1. Ba2LaO6Pu (space group P2_1/c): DFT (r2SCAN) net magnetic moment μ 0.0 μB/atom
2. Bi14O24W (space group I4/m): DFT (r2SCAN) net magnetic moment μ 0.0 μB/atom
3. Au5Ba12Cu (space group C2/m): r²SCAN+rVV10 net magnetic moment μ 0.0 μB/atom
4. Ca3GeN (space group Pm-3m): DFT (r2SCAN) net magnetic moment μ 0.1 μB/atom
5. Rh2PdPt (space group P4mm): DFT (r2SCAN) net magnetic moment μ 0.0 μB/atom
6. Cu3O4Y (space group Pm-3n): DFT (r2SCAN) net magnetic moment μ 0.0 μB/atom
7. CsIn2TiCl6 (space group C2/m): r²SCAN+U+rVV10 net magnetic moment μ 0.0 μB/atom
8. Ce2K3S6Ti (space group C2/m): r²SCAN+rVV10 net magnetic moment μ 0.0 μB/atom
9. CaMnPH (space group P4/nmm): DFT (r2SCAN) net magnetic moment μ 0.0 μB/atom
10. La2Pt2Y3 (space group C2/m): DFT (r2SCAN) net magnetic moment μ 0.2 μB/atom
11. Ba2Co2P2N (space group C2/m): DFT (r2SCAN) net magnetic moment μ 0.0 μB/atom
12. CrNb2O6 (space group C2/c): r²SCAN+U net magnetic moment μ 0.0 μB/atom
13. Ag3Cl2F6Rh (space group C2/m): DFT (r2SCAN) net magnetic moment μ 0.1 μB/atom
14. As2NiSrV (space group I-4m2): DFT (r2SCAN) net magnetic moment μ 0.0 μB/atom
15. W2NiPt8 (space group C2/m): DFT (r2SCAN) net magnetic moment μ 0.1 μB/atom
16. Nb3Te5 (space group P1): r²SCAN+rVV10 net magnetic moment μ 0.0 μB/atom